AuInSe2 (space group Cc) was studied in DD-r2SCANH with spin-orbit coupling, where its calculated band gap equals 2.4 eV.
Within HSE06 hybrid DFT, Ba2GeTe4 (space group P21/m) is found to have a calculated band gap of 1.2 eV.
Within DFT (PBEsol), LaAg4Ga2 (space group Cmmm) is found to have a calculated band gap of 0.0 eV.
ordered Hf0.5Zr2.5Si2 (space group P4/m) was studied in r2SCAN meta-GGA, where its calculated band gap equals 0.0 eV.